RbCsAg2Au2P2 (C2) by HSE06 (remark: doubtful: it includes the strain energy of another functional's geometry) → ΔE_mix vs. I-4m2 RbCsAu4P2 and I-4m2 RbCsAg4P2 -3.458 meV atom⁻¹